Simulation summary

crystal & space group & case & theory & remark & result \\
\hline
BaO$_{11}$Ti$_{5}$ & No. 14 & neutral Ti monovacancy (VTi), site 4e at 0.24 0.18 0.69, Ti-rich & r2SCAN meta-GGA & - & defect formation energy 12.7 eV \\
Ag$_{7}$Ca$_{2}$ & No. 63 & (Ag_Ca + Ca_Ag) defect complex, charge: 0 & r2SCAN meta-GGA & - & formation energy of a pair of neighbouring anti-site defects 1.32 eV \\
Ge$_{3}$SiTi$_{4}$ & No. 11 & isolated Sn solute atom & r2SCAN meta-GGA & it replaces Ge & enthalpy of solution at saturation 1.27 eV; ΔV 8.5 Å³ per solute atom \\
Al$_{2}$Se$_{3}$(0 1 0) surface & No. 9 & terminated by AlSe$_{3}$ over Al, from the bulk band edges & HSE06 hybrid DFT & - & VBM depth below vacuum 6.8 eV \\
Sc4MgRh5 & P4/mmm & (001) surface, ending in Rh over Sc & r2SCAN meta-GGA & - & work function 4.0 eV \\
NiSSb(1 0 0) surface & No. 198 & terminated by SbS over Ni & r2SCAN meta-GGA & - & work function 4.8 eV \\
Ba2AlNbO6 & Fm-3m & Ba vacancy & r2SCAN with HSE06 band edges & further charges may be stable & ZPL position for electron capture by a center of charge -1 3.89 eV; relaxation energy for electron capture in charge state -1 1.04 eV; mean phonon energy ħω for electron capture at q = -1 56 meV; lower-bound Huang-Rhys factor for capture of an electron by the defect with charge -1 18.4; classical electron capture barrier ΔE$_{b}$ (initial charge -1) 1.95 eV; peak photon energy emitted if electron capture by the -1 charge state is radiative 2.85 eV \\
SmRu2 & P63/mmc & (10-10) surface, ending in Sm2Ru over 2 Ru & r2SCAN meta-GGA & - & work function 2.9 eV \\
GeN$_{2}$Zr$_{4}$(1 0 0) surface & No. 63 & terminated by GeN2Zr4 over GeN2Zr4 & r2SCAN meta-GGA & - & vertical relaxation of surface germanium (negative towards the centre of the slab) 0.20 Å; vertical relaxation of surface nitrogen (negative towards the centre of the slab) -0.27 Å \\
Se$_{2}$SrTe & No. 6 & Se monovacancy (VSe), site 2c at -0.01 0.25 0.65, in the growth that favours it most & r2SCAN+rVV10 with HSE06 band edges & further charges may be stable & formation energy E$_{f}$ of the defect with charge +2 for a Fermi level at the top of the valence band 1.05 eV; formation energy E$_{f}$ of the defect with charge 0 for a Fermi level at the top of the valence band 1.14 eV; formation energy E$_{f}$ of the defect with charge -2 for a Fermi level at the top of the valence band 2.41 eV \\
Sr2GeO4 & P21/c & (001) surface, ending in SrO over O & r2SCAN meta-GGA & - & vertical relaxation of surface oxygen (negative towards the centre of the slab) -0.32 Å; vertical relaxation of surface strontium (negative towards the centre of the slab) -0.19 Å \\
Cu$_{2}$HfTe$_{3}$ & No. 12 & Te monovacancy (VTe), site 4i at 0.42 0 0.64 & DD-RSH-CAM & - & trap level E$_{t}$ − E$_{v}$ (2+/0) 0.20 eV; trap depth E$_{c}$ − E$_{t}$ (2+/0) 0.38 eV \\
BRbS$_{3}$ & No. 14 & Se at the S position (SeS), site 4e at 0.43 0.68 0.67, in the growth that favours it most & r2SCAN with HSE06 band edges & further charges may be stable & formation energy (E$_{F}$ = E$_{g}$/2) 0.13 eV \\
CrN$_{2}$Zn(0 1 0) surface & No. 33 & terminated by CrN2Zn over CrN2Zn and N & r2SCAN meta-GGA & - & isotropic part of the surface stress tensor (positive for tension) -0.1 N/m \\
ErNaSe$_{2}$(10$\bar{1}$4) surface & No. 166 & terminated by Se over NaEr & r2SCAN meta-GGA & - & γ$_{surf}$ 0.5 J/m2 \\
D0a AlCu$_{3}$ & - & isolated As solute atom & r2SCAN meta-GGA & it replaces Al & enthalpy of solution at saturation 1.01 eV; ΔV 3.1 Å³ per solute atom \\